Simulation summary

At the r2SCAN level, Sc4O4N (R-3m) shows a rigidity modulus of 85 GPa and an E of 220 GPa.
At the HSE06+D3 level, Cs6Sb2Se7 (P21) shows an atomic volume of 39.6 Å³ per atom.
According to r2SCAN, Ru4B3 (P63mc) has an atomic volume of 10.6 Å³ per atom.
At the HSE06 level, HgBe2Te3 (I-4m2) shows a computed band gap of 1.92 eV.
According to PBEsol, Pd5RhTe4 (C2) has a bulk modulus of 103 GPa.
According to r2SCAN, Sc3Cu2Ga (Fd-3m) has a theoretical density of 5.25 g/cm3, an energy relative to competing phases of 56 meV/atom, an E_coh of 4.15 eV/atom and a N(EF) of 0.48 per eV per atom.
According to r²SCANh, Zn15PdTe15 (Pmn21) has a net spin moment of 0.00 Bohr magnetons per atom.
At the r²SCAN+rVV10 level, a (001)-oriented Lu3MgAs3Te surface (P4/nmm) shows a γ_surf of 0.26 J m-2.